{"compound": "the reaction Si2H6* → 2 SiH3* on Si-terminated CoSi2(111) precovered with 1.3 iPr-amd per nm²", "system": "1.49 nm² cell, iPr-amd: N,N'-diisopropylacetamidinate", "method": "optB88-vdW//rev-vdW-DF2", "remark": "the same calculation in rev-vdW-DF2 missed its lab check on clean surfaces' barriers", "forward barrier E_a,fwd, referenced to the adsorbed reactant [eV]": 1.21, "E_a of the reverse step, with the products adsorbed apart as the reference [eV]": 2.14, "energy of the activated complex relative to the reactant in the gas phase [eV]": 0.76}